Simulation summary

Calculations on Cl on the Si site at the (112)[1-10] symmetric tilt grain boundary in C11b MoSi2 (substituting on the most compressed Si site, one solute atom per 0.82 nm²) with r2SCAN meta-GGA (remark: not checked against measurements) yield an E_seg relative to a substitutional site in bulk MoSi2 (negative if bound) of 0.09 eV.